DFT results

compound, symmetry, case, functional, conduction band minimum below the vacuum level [eV]
Ba2TlPCl2, P-6m2, "(11-20) surface, 8.9 Å film", r2SCAN, 2.15